{"compound": "FeScLa2O6", "space_group": "P-6m2, no. 187", "method": "HSE06", "energy of formation [eV/atom]": -2.82}
{"compound": "CuLiRbAs", "space_group": "P21/m, no. 11", "system": "(001) in-plane biaxial strain of +3%", "method": "TASK", "mean electron mass [m_e]": 0.35}
{"compound": "PbSi3CGe3", "space_group": "P3m1, no. 156", "method": "GFN1-xTB (tight binding)", "elastic constant C33 [GPa]": 157.1, "elastic constant C44 [GPa]": 27.39, "Poisson's ratio (Hill average)": 0.305, "longitudinal speed of sound in a polycrystal [km/s]": 5.124, "transverse speed of sound in a polycrystal [km/s]": 2.712, "elastic Debye temperature [K]": 324.0}
{"compound": "ordered CuIn0.5Al0.5Se2", "space_group": "C2, no. 5", "method": "AK13", "onset of strong absorption (10 per μm) [eV]": 1.920, "reflectance at 589 nm [%]": 29.37, "refractive index at 589 nm": 3.015, "extinction coefficient at 589 nm": 0.977, "refractive index at 193 nm": 2.483, "extinction coefficient at 193 nm": 1.198}